GGA-PBEsol predicts that SnGeSi7C3 (Cm) (-3% biaxial strain in the (001) plane) has a near-Fermi-level density of states (DOS, window half-width ≈ 0.4 eV) of 0.229 states/eV per atom, a strain energy Es of 17.64 meV/atom and a half-trace of the in-plane stress tensor (compression negative) of -5.845 GPa.